[binary-encounter-Bethe (BEB) theory on Hartree-Fock orbitals with an ωB97M-V threshold] gaseous InMe3(OH2), name: aquatrimethylindium (remark: not checked against measurements): ionization rate constant K_iz for Maxwellian electrons at T_e = 2 eV = 6.3e-16 m³/s, ionization rate constant K_iz for Maxwellian electrons at T_e = 3 eV = 4.2e-15 m³/s, ionization rate constant K_iz for Maxwellian electrons at T_e = 5 eV = 2.4e-14 m³/s, ionization rate constant K_iz for Maxwellian electrons at T_e = 10 eV = 1.1e-13 m³/s
[DFT (r2SCAN)] zincblende gallium monoarsenide (F4̄3m, #216), substitutional Na impurity at the Ga site: nearest-neighbour Na–As distance, charge state -1 = 2.60 Å, Na displacement from the ideal lattice site, charge state -1 = 0.67 Å, nearest-neighbour Na–As distance, charge state -2 = 2.55 Å, Na displacement from the ideal lattice site, charge state -2 = 0.08 Å